Calculations on lutetium orthoaluminate perovskite (gap: G0W0, wavelength: 589, thickness: 500) with G₀W₀@r2SCAN yield a calculated G0W0 band gap used for the scissor correction of the spectrum of 8.75 eV.
With HSE06+D3, we obtain for gallium monoselenide (space group #12) a net magnetic moment μ of 0.00 μ_B/atom.
Calculations on Mn2VO4 (space group #12) with r2SCAN yield a V/N of 10.9 Å³/atom.
Calculations on NaMnCl4 (space group R-3) with r2SCAN+U yield a V/N of 25.4 Å³/atom.
With r2SCAN, we obtain for KCuSe (space group #194) a theoretical density of 4.18 g/cm^3 and a cohesive energy per atom of 3.23 eV/atom.
With PBE, we obtain for ScTiC2 (space group #166) a V/N of 11.4 Å³/atom.
Calculations on TaI4Br (space group #59) with r2SCAN+D4 yield a ΔHf of -0.59 eV/atom.
With r2SCANh, we obtain for LiScTiO4 (space group #8) a net magnetic moment μ of 0.00 μ_B/atom.
With PBE, we obtain for FeRhAs (space group #62) a V/N of 13.6 Å³/atom.
With PBE, we obtain for elemental selenium (space group #166) a ΔHf of 0.20 eV/atom. In the lab, Se (amorphous, vitreous) shows a formation enthalpy of 5 kJ/mol (298 K).
With r2SCAN, we obtain for chalcopyrite CGSe a theoretical density of 5.54 g/cm^3, an E_hull (compound itself excluded from the hull) of -44 meV per atom and a cohesive energy per atom of 3.52 eV/atom. Measurements on it find a density of 5.56 g/cm³ (chalcopyrite) and a cohesive energy of 3.456 eV per atom (mass spectrometry).
With HSE06, we obtain for SrCoOSe (space group P63mc) a calculated band gap Eg of 3.01 eV.